{"formula": "(010)-oriented VAu surface", "sg": "P21/m", "case": "film thickness 5.5 Å", "xc": "r2SCAN+SOC", "work function [eV]": 4.3}
{"formula": "ordered Mg0.25Cd0.75S0.75Se0.25", "sg": "Pm", "case": "iodine-on-sulfur substitution (IS) (site 3 of 3), 1 out of 12", "xc": "PET-OMAD-S (machine-learned potential)", "substitution energy [eV]": 0.8}
{"formula": "Zr2RuRh", "sg": "Amm2", "xc": "HSE06 hybrid DFT", "calculated band gap [eV]": 0.0}
{"formula": "Cu3Al2Te6", "sg": "R3", "xc": "PET-OMat-S (machine-learned potential)", "energy of formation [eV per atom]": -0.2}
{"formula": "Zr5CN4", "sg": "Immm", "case": "neutral boron in an interstitial position (B_i), vs. pure elements, 30 atoms/cell", "xc": "r2SCAN+SOC", "remark": "doubtful: it includes the strain energy of another functional's geometry", "defect formation energy [eV]": 4.1}
{"formula": "IrZn8", "case": "(100)-oriented slab, thickness ≈ 8 Å, indexed as {110} in the underlying cubic cell, Hg substituted for the outermost Zn", "xc": "DFT (PBEsol)", "density of states within about 0.2 eV of the Fermi level [states/eV per atom]": 0.332}
{"formula": "(11-20)-oriented Ru5Ni2 surface", "sg": "R-3m", "case": "film thickness 6.6 Å", "xc": "DFT (PBEsol)", "density of states within about 0.2 eV of the Fermi level [states/eV per atom]": 1.447}
{"formula": "Ba4SbAsH2", "sg": "Imma", "xc": "r2SCAN meta-GGA", "volume [Å³ per atom]": 31}
{"formula": "AuNiSb", "sg": "F-43m", "xc": "MACE-MPA-0 (machine-learned potential)", "lowest optical phonon at the zone centre (negative if imaginary) [cm⁻¹]": 93.29}
{"formula": "SrCa2TeO6", "sg": "R-3", "case": "fluorine-on-oxygen substitution (FO), 1 out of 18", "xc": "r2SCAN meta-GGA", "net spin moment of the cell [μB]": 1, "largest spin moment on one atom [μB]": 0.149}
{"formula": "rocksalt indium(III) arsenide", "sg": "Fm-3m", "case": "manganese-on-indium substitution (MnIn), 1 out of 16", "xc": "SevenNet-0 (machine-learned potential)", "substitution energy [eV]": -0.5}
{"formula": "ZrTi5NbBi", "sg": "Amm2", "xc": "r2SCAN+SOC", "density of states within about 0.4 eV of the Fermi level [states/eV per atom]": 1.118}
{"formula": "(11-20)-oriented RuIrPd surface", "sg": "P3m1", "case": "film thickness 8.1 Å", "xc": "r2SCAN meta-GGA", "work function [eV]": 4.7}
{"formula": "La3Ga3Ge", "sg": "Imm2", "case": "neutral gallium-on-germanium antisite (GaGe), vs. pure elements, 35 atoms/cell", "xc": "r2SCAN meta-GGA", "defect formation energy [eV]": 0.3}
{"formula": "KAu2PSe4", "sg": "I222", "case": "Ge substituting for P, 1 in 4", "xc": "SevenNet-0 (machine-learned potential)", "remark": "doubtful: it relaxed to a cell whose proportions differ from the given one's by over 8%", "substitution energy [eV]": -0.6}
{"formula": "Ag2Cu", "sg": "P-3m1", "case": "Au substituting for Ag (site 2 of 3), 1 in 24", "xc": "MACE-MPA-0 (machine-learned potential)", "substitution energy [eV]": -0.2}
{"formula": "trichromium dicarbide (Cr3C2)", "sg": "Cmcm", "case": "iron-on-chromium substitution (FeCr) (site 2 of 2), 1 out of 18", "xc": "DFT (PBEsol)", "density of states within about 0.4 eV of the Fermi level [states/eV per atom]": 0.784}
{"formula": "Sc2LiAgSe4", "sg": "Ima2", "xc": "PET-OMat-S (machine-learned potential)", "bulk modulus [GPa]": 55}
{"formula": "SrMgAgSn2", "sg": "I-4m2", "xc": "r2SCAN meta-GGA", "density of states within about 0.2 eV of the Fermi level [states/eV per atom]": 0.214}
{"formula": "Sr7Au3", "sg": "P63mc", "xc": "DFT (PBEsol)", "density of states within about 0.4 eV of the Fermi level [states/eV per atom]": 0.812}
{"formula": "(100)-oriented ZrNi2Al5 surface", "sg": "I4/mmm", "case": "film thickness 10.0 Å", "xc": "HSE06 hybrid DFT", "work function [eV]": 4.4}
{"formula": "Mo2Ru2CN", "sg": "Pm", "case": "neutral Mo vacancy (next to 2 C and 1 N), 36-atom cell", "xc": "r2SCAN meta-GGA", "density of states within about 0.4 eV of the Fermi level [states/eV per atom]": 0.622}
{"formula": "K2LiAgSe2", "sg": "P-4m2", "xc": "vdW-DF", "calculated band gap [eV]": 1.3}
{"formula": "La2Pt2Pd4B", "sg": "I4/mmm", "xc": "r2SCAN meta-GGA", "lattice constant a [Å]": 6.069, "lattice constant c [Å]": 8.578, "density [g/cm³]": 11.61, "mean distance to the nearest neighbour [Å]": 2.376, "mean distance from Pt to its nearest neighbour [Å]": 2.109}